Gd3NiAlS7 (space group #173)
functional: r2SCAN meta-GGA
phonon contribution to the Helmholtz free energy (T = 50 K): 38 meV per atom
phonon contribution to the Helmholtz free energy (T = 100 K): 35 meV per atom
phonon contribution to the Helmholtz free energy (T = 200 K): 18 meV per atom
phonon contribution to the Helmholtz free energy (T = 298 K): -8 meV per atom
phonon contribution to the Helmholtz free energy (T = 600 K): -131 meV per atom
phonon contribution to the Helmholtz free energy (T = 1000 K): -352 meV per atom

Ga2TeS2 (space group #109), hole carriers
functional: HSE06 with spin–orbit coupling
Seebeck coefficient at 900 K and a carrier concentration of 1e+18 cm⁻³: 782 μV K⁻¹
Seebeck coefficient at 900 K and a carrier concentration of 1e+19 cm⁻³: 584 μV K⁻¹
Seebeck coefficient at 900 K and a carrier concentration of 1e+20 cm⁻³: 387 μV K⁻¹
Seebeck coefficient at 900 K and a carrier concentration of 1e+21 cm⁻³: 197 μV K⁻¹

ZrAl8C7 (space group #166)
functional: r2SCAN meta-GGA
combined compliance S11 + S12 (0 K): 2.22 1/TPa
elastic compliance S13 at 0 K: -0.36 1/TPa
elastic compliance S33 at 0 K: 2.74 1/TPa

SrSnB2S6 (space group R-3)
functional: r2SCAN meta-GGA
mean Sr on-site force constant: 67 N/m
mean Sn on-site force constant: 160 N/m
mean B on-site force constant: 294 N/m
mean S on-site force constant: 168 N/m